Computed values

r²SCAN predicts that RbTlMoO4 in P2_1/m, No. 11 has an effective mass of holes in the b direction of 0.62 m_0, a hole effective mass at 5° from the a axis of 2.4 m_0 and an effective mass of holes at 5° to the ab-plane normal of 13 m_0.

r2SCAN+rVV10 gives BaMgP in P4/nmm, No. 129 a modulus of rigidity of 17.6 GPa, an E of 44.5 GPa, a Poisson's ratio of 0.26, a crystallographic density D_x of 3.46 g/cm^3, an inverse volume compressibility of 30.3 GPa and a Ranganathan–Ostoja-Starzewski anisotropy index of 1.7.

r²SCAN gives Ba2Pt4InGe3 in P-4m2 a resistivity × MFP, worst axis of 27.5 ×10⁻¹⁶ Ω m².

HSE06 gives PaOBr in R-3m, No. 166 a magnitude of the largest Pa magnetic moment within atomic spheres of 0.79 Bohr magnetons.

r²SCAN gives the 193Ir Mössbauer spectrum of FeIr in Pm-3m an iridium isomer shift referenced to metallic iridium of 0.11 mm/s.

r2SCAN+U gives ZnCoIrO6 in P-31c a D(E_F) of 0.40 per eV per atom.

r2SCAN+rVV10 predicts that Na2Ag2CaCl6 in C2/m, No. 12 has a V_zz(Ca) of -0.85 ×10²¹ V/m², an EFG asymmetry (Ca) of 0.79, a Ca quadrupolar coupling constant C_Q (absolute value) of 0.842 MHz and a highest Ca NQR frequency of 0.168 MHz.

r²SCAN predicts that TaNi2P2 in P-3m1, No. 164 has a formation enthalpy of -0.69 eV atom⁻¹.

HSE06 gives NiCr2V3(PO4)6 in P1 a magnitude of the largest Cr magnetic moment within atomic spheres of 2.55 Bohr magnetons, a magnitude of the largest Ni magnetic moment within atomic spheres of 1.73 Bohr magnetons and a magnitude of the largest V magnetic moment within atomic spheres of 1.49 Bohr magnetons.

r²SCAN gives Ca2Pd5Pt5 in Pmmm, No. 47 a resistivity × MFP, worst axis of 17.8 ×10⁻¹⁶ Ω m².

r²SCAN gives La2Pd9Al16 in Immm, No. 71 a V_zz(La) of -8.52 ×10²¹ V/m², an EFG asymmetry (La) of 0.05, a La quadrupolar coupling constant C_Q (absolute value) of 42.4 MHz and a highest La NQR frequency of 9.09 MHz.

r²SCAN gives Y6Pt5Au in Cmmm, No. 65 a width of the energy range where the principal components of Re ε differ in sign of 0.00 eV and an avg. Im ε_inter for λ from 800 to 2500 nm of 6.1.